Sc3PN in Cmcm, (011) surface by DFT (r2SCAN) -> surface energy per unit area 1.39 J/m²
Zr2TcIn in Fm-3m by r²SCAN+rVV10 -> density 8.36 g cm⁻³, formation energy with respect to competing phases 157 meV per atom, cohesive energy 5.62 eV atom⁻¹, DOS at the Fermi level 0.52 per eV per atom
monoclinic Lu11Y12PdO24(O2)12 in Cm by DFT (r2SCAN) -> max. atomic moment 0.54 μB, spontaneous magnetization 0.01 T
orthorhombic Dy3GaO6 in Cmc21 by HSE06 (on a learned potential's structures, which DFT didn't relax again where its forces were small, with any size correction from that potential's own relaxations, and in HSE06's lattice) -> 3D migration barrier of interstitial H (HSE06) 0.711 eV